{"compound": "Ti4CuC3(0001) slab", "space_group": "P63/mmc", "method": "r²SCAN", "surface energy [J/m2]": 1.60}
{"compound": "SrZr(PO4)2", "space_group": "P-1", "method": "r²SCAN", "density [g/cm³]": 3.91, "energy above competing phases [meV/atom]": 5, "cohesive energy [eV/atom]": 6.14}